Task: estimate the GGA-PBE result for HfSiC2 in P3m1.
Answer: length of lattice vector a 3.324 Å, lattice parameter c 16.63 Å, mass density 7.221 g/cm³ and mean NN distance 1.993 Å

Q: What does GGA-PBEsol give for orthorhombic AlGaCu in Fmmm (+3% isotropic strain within the (001) plane)?
A: The length of lattice vector a is 5.017 Å, the unit-cell edge length b is 8.754 Å, the lattice parameter c is 8.281 Å, the mass density is 5.854 g/cm³, the mean NN distance is 2.563 Å and the smallest first-neighbour distance of gallium is 2.631 Å.

Q: What does GGA-PBEsol give for tetragonal Co6NbTa in P4/mmm (-1.6% isotropic strain within the (001) plane)?
A: The length of lattice vector a is 5.000 Å, the lattice parameter c is 3.649 Å, the mass density is 11.42 g/cm³, the mean NN distance is 2.498 Å, the smallest first-neighbour distance of niobium is 2.500 Å and the first-shell Nb bond distance (max.) is 2.538 Å.

Task: estimate the GGA-PBE result for trigonal GaScN2 in P3m1 (+3% isotropic strain within the (11-20) plane).
Answer: length of lattice vector a 3.449 Å, lattice parameter c 5.472 Å, mass density 4.317 g/cm³, mean NN distance 2.027 Å, smallest first-neighbour distance of scandium 2.072 Å and first-shell Sc bond distance (max.) 2.188 Å

Task: estimate the GGA-PBEsol result for tetragonal NiCoHfSi2 in I-4m2 (ε_[110] = +1%, uniaxial).
Answer: length of lattice vector a 3.706 Å, lattice parameter c 9.583 Å, mass density 8.891 g/cm³, mean NN distance 2.357 Å, smallest first-neighbour distance of hafnium 2.849 Å and first-shell Hf bond distance (max.) 3.029 Å

Q: What does PBE+U give for monoclinic Ni9Ca4O17 in C2?
A: The length of lattice vector a is 10.51 Å, the unit-cell edge length b is 6.025 Å, the lattice parameter c is 10.93 Å and the β (conventional cell) is 99.50 deg.

Q: What does GGA-PBE give for orthorhombic ZrSi2O6 in C222 (ε_[100] = -2%, uniaxial)?
A: The length of lattice vector a is 5.107 Å, the unit-cell edge length b is 10.01 Å, the lattice parameter c is 6.105 Å, the mass density is 2.591 g/cm³, the mean NN distance is 1.664 Å and the smallest first-neighbour distance of oxygen is 1.622 Å.

Task: estimate the PBE+U result for orthorhombic VAgRbF6 in Imma.
Answer: length of lattice vector a 7.531 Å, unit-cell edge length b 7.652 Å and lattice parameter c 10.70 Å

Task: estimate the GGA-PBEsol result for tetragonal Ga7As6Sb in I-4m2 (-0.8% isotropic strain within the (001) plane).
Answer: length of lattice vector a 4.024 Å, lattice parameter c 40.25 Å, mass density 5.399 g/cm³, mean NN distance 2.464 Å, smallest first-neighbour distance of antimony 2.583 Å and first-shell Sb bond distance (max.) 2.583 Å

Task: estimate the GGA-PBEsol result for monoclinic MoNbTaSi6 in P2.
Answer: length of lattice vector a 4.699 Å, unit-cell edge length b 6.533 Å, lattice parameter c 4.733 Å, mass density 7.086 g/cm³ and mean NN distance 2.550 Å

Q: What does PBE+D3(BJ) give for alpha-SnO in P4/nmm (-1.2% isotropic strain within the (001) plane)?
A: The length of lattice vector a is 3.792 Å, the lattice parameter c is 4.780 Å, the mass density is 6.509 g/cm³, the mean NN distance is 2.232 Å, the smallest first-neighbour distance of oxygen is 2.232 Å and the first-shell O bond distance (max.) is 2.232 Å.
Experiment gives unstrained SnO (litharge type (B10), P4/nmm) a = 3.796 Å. Experiment gives unstrained SnO (tetragonal, P4/nmm) a density of 6.45 g/cm³ (298 K).

Task: estimate the GGA-PBE result for rhombohedral Sn2Cu3Ni3 in R-3m.
Answer: length of lattice vector a 4.250 Å, lattice parameter c 21.10 Å, mass density 9.119 g/cm³, mean NN distance 2.590 Å, smallest first-neighbour distance of tin 2.584 Å and first-shell Sn bond distance (max.) 3.054 Å

Q: What does GGA-PBEsol give for BaSrTi2O6 in Imm2?
A: The length of lattice vector a is 5.595 Å, the unit-cell edge length b is 7.864 Å, the lattice parameter c is 5.609 Å, the mass density is 5.607 g/cm³ and the mean NN distance is 2.067 Å.

Q: What does r²SCAN give for InZr2C MAX phase (ε_[0001] = -2%, uniaxial)?
A: The length of lattice vector a is 3.376 Å, the lattice parameter c is 14.75 Å, the mass density is 7.055 g/cm³, the mean NN distance is 2.512 Å, the smallest first-neighbour distance of indium is 3.139 Å and the first-shell In bond distance (max.) is 3.376 Å.
When unstrained InZr2C (MAX phase, P63/mmc) is measured, a = 3.34, c = 14.91 Å. When unstrained InZr2C (P63/mmc) is measured, the density is 7.1 g/cm³.

Q: What does GGA-PBEsol give for rhombohedral HgCd4SSe4 in R3m (pressurized to 4 GPa)?
A: The length of lattice vector a is 4.188 Å, the lattice parameter c is 51.25 Å, the mass density is 6.386 g/cm³, the mean NN distance is 2.552 Å, the smallest first-neighbour distance of selenium is 2.574 Å and the first-shell Se bond distance (max.) is 2.592 Å.

Task: estimate the PBE+D3(BJ) result for monoclinic Pt2SSe3 in P21/m (ε_[001] = -0.5%, uniaxial).
Answer: length of lattice vector a 4.833 Å, unit-cell edge length b 7.446 Å, lattice parameter c 6.414 Å, mass density 9.483 g/cm³, mean NN distance 2.459 Å and smallest first-neighbour distance of platinum 2.407 Å